Simulation summary

compound; symmetry; functional; result
Hf2Cu; No. 140; DFT-PBEsol; "logarithmic average phonon frequency ω_log 7.8 meV; intrinsic London penetration depth 82 nm; coherence length ξ of the defect-free superconductor 17 nm; superconducting gap anisotropy on the Fermi surface 33 %; electron–phonon coupling constant times mean square phonon energy 141 meV²"
Rh3H8; No. 221; DFT-r2SCAN; "logarithmic average phonon frequency ω_log 41.8 meV; λ_L (clean limit, r2SCAN) 69 nm; ξ_0 (clean limit, r2SCAN) 17 nm; r2SCAN superconducting gap anisotropy on the Fermi surface 43 %; r2SCAN-calculated λ × mean-squared phonon energy 5261 meV²"
Hf4PdAl; No. 97; DFT-PBEsol; "logarithmic average phonon frequency ω_log 10.1 meV; intrinsic London penetration depth 108 nm; coherence length ξ of the defect-free superconductor 25 nm; superconducting gap anisotropy on the Fermi surface 29 %; electron–phonon coupling constant times mean square phonon energy 150 meV²"
LaIrAs; No. 109; DFT-PBEsol; "logarithmic average phonon frequency ω_log 8.7 meV; intrinsic London penetration depth 91 nm; coherence length ξ of the defect-free superconductor 58 nm; superconducting gap anisotropy on the Fermi surface 39 %; electron–phonon coupling constant times mean square phonon energy 114 meV²"